DFT results

formula & symmetry & functional & result \\
\hline
monoclinic Li$_{4}$CrGeO$_{6}$ & C2 & r2SCAN+U shifted to the HSE06 gap & refractive index at 7° from [001] at a wavelength of 589 nm 1.92; index of refraction at 589 nm approximately perpendicular to the bc-plane 2.14; refractive index n$_{b}$ at 589 nm 2.16 \\
monoclinic Mn$_{2}$NbO$_{3}$(PO$_{4}$) & Cm & r2SCAN+U & shear modulus 40.9 GPa; elastic modulus (E) 110 GPa; Poisson's ratio σ 0.34; crystal density 4.08 g/cm^3; bulk modulus of elasticity 107 GPa; universal anisotropy index (5G_V/G$_{R}$ + K$_{V}$/K$_{R}$ − 6) 1.2 \\
trigonal TiTa$_{2}$Fe$_{8}$Al & P3m1 & DFT (r2SCAN) & N_3d(E$_{F}$) of Ti in states/(eV·Ti atom) 0.80; N_5d(E$_{F}$) of Ta in states/(eV·Ta atom) 0.66; N_3d(E$_{F}$) of Fe in states/(eV·Fe atom) 0.52; N_3p(E$_{F}$) of Al in states/(eV·Al atom) 0.36 \\
monoclinic LaYW$_{2}$C$_{3}$ & Cm & DFT (r2SCAN) & shear modulus 95.4 GPa; elastic modulus (E) 238 GPa; Poisson's ratio σ 0.25; crystal density 9.54 g/cm^3; bulk modulus of elasticity 155 GPa; universal anisotropy index (5G_V/G$_{R}$ + K$_{V}$/K$_{R}$ − 6) 0.37 \\